Computed values

Task: estimate the rev-vdW-DF2 result for ThSb2 (thorium diantimonide) (P4/nmm) (remark: doubtful: it includes the strain energy of another functional's geometry).
Answer: formation energy -0.8 eV per atom

Task: estimate the PBEsol result for a neutral vacancy on the C sublattice (next to 6 Mo) in Mo2WC3 (P-6m2) (24-atom cell, from the pure elements).
Answer: E_form 2.6 eV

Q: What does rigid-ion Morse (force field) give for a (1 0 0)-oriented surface of GeTiO4 (Cmmm) (9.7 Å film)?
A: The γ_surf is 1.9 J/m².

Task: estimate the PET-OMat-S (machine-learned potential) result for a neutral vacancy on the Si sublattice in Sc5Si3 (P63/mcm) (32-atom cell, Sc-rich).
Answer: E_form 1.0 eV

Q: What does SevenNet-l3i5+D3(BJ) (machine-learned potential) give for Ag2S (Pn-3m)?
A: The highest zone-center phonon frequency of the computed cell is 371.8 cm-1.

Q: What does PBE+D3(BJ) give for W2Ta2O11 (R-3m) (remark: doubtful)?
A: The harmonic mean of the directional hole effective masses is 2.727 m_0.

Task: estimate the PET-OMat-S (machine-learned potential) result for a Cl dopant on a Se site (next to 3 Ge) in a sheet of GeSb2Se4 (1 in 16).
Answer: substitution energy -0.8 eV

Task: estimate the PBE result for the (100) surface of FeNi4 (C2/m) (7.2 Å film).
Answer: vacuum work function 4.8 eV
In the lab, FeNi4 (Fm-3m) shows a work function of 5 eV.

Task: estimate the PW91 result for PdAuAl4 (R-3m) (remark: doubtful: it includes the strain energy of another functional's geometry).
Answer: formation energy -0.6 eV per atom

Q: What does PBEsol give for TiIrSi2 (Pmc21)?
A: The cell parameter a is 3.821 Å, the unit-cell edge length b is 4.641 Å, the unit-cell edge length c is 6.275 Å, the volumetric mass density is 8.841 g/cm³, the mean distance to the closest neighbouring atom is 2.392 Å and the minimum atomic pair distance r_min is 2.387 Å.

Q: What does r2SCAN give for a Cl dopant on a S site (site 4 of 7) in Mo2W2S7Se (Cm) (1 in 14) (remark: doubtful: it includes the strain energy of another functional's geometry)?
A: The substitution energy is 1.5 eV.

Task: estimate the MS2 result for an Al dopant on a Ge site in Sn3Ge2SiN8 (Imm2) (1 in 4) (remark: doubtful: it includes the strain energy of another functional's geometry).
Answer: substitution energy -1.6 eV

Task: estimate the MS2 result for a sheet of CdI2-type platinum(IV) selenide (3 layers).
Answer: EA 4.7 eV

Q: What does HSE06 give for a Br dopant on an I site in a sheet of Sc2PCl2I (1 in 4)?
A: The calculated largest energy gap near the Fermi level is 1.789 eV and the calculated E_LUMO − E_HOMO is 1.789 eV.

Task: estimate the PBE result for a (11-20)-oriented surface of Bi2SnZn (R3m) (9.4 Å film).
Answer: γ_surf 0.3 J/m²

Q: What does PBE give for a (1 0 0)-oriented surface of W3NbC4 (Imm2) (4.4 Å film)?
A: The vacuum work function is 4.3 eV.

Q: What does PBE give for TiSi2-type titanium digermanide?
A: The formation energy is -0.4 eV per atom.

Q: What does r2SCAN give for a (1 1 0)-oriented surface of TaTiGe2Si2 (F222) (4.2 Å film)?
A: The vacuum work function is 4.5 eV.

Q: What does rev-vdW-DF2 give for CoCdCl4 (C2/m)?
A: The cell parameter a is 11.58 Å, the unit-cell edge length b is 3.659 Å, the unit-cell edge length c is 6.482 Å, the volumetric mass density is 3.857 g/cm³, the mean distance to the closest neighbouring atom is 2.478 Å and the β angle of the conventional unit cell is 101.0 deg.

Task: estimate the r2SCAN result for hexagonal WSi2 (P6222).
Answer: cell parameter a 4.579 Å and unit-cell edge length c 6.612 Å
In experiments on WSi2 (P6222), a = 4.614, c = 6.414 Å (hexagonal).

Q: What does PBEsol give for neutral Se on the S site (site 2 of 3) in Zn3BeS3Se (P3m1) (32-atom cell)?
A: The avg. 1NN radial relaxation around the defect (+ outward, − inward) is 0.079 Å and the greatest distance moved by any host atom is 0.108 Å.

Task: estimate the PBE+D3(BJ) result for GaInAlB3N3P3 (P3).
Answer: calculated E_gap 0.5 eV

Task: estimate the PBEsol result for HfTiN2 (Pmmn) (remark: without LO-TO splitting).
Answer: top zone-centre optical mode 583 cm-1

Q: What does MACE-MPA-0+D3(BJ) (machine-learned potential) give for a neutral vacancy on the Al sublattice (site 1 of 4) in Al4Se3S (P3m1) (32-atom cell, from the pure elements)?
A: The E_form is 2.4 eV.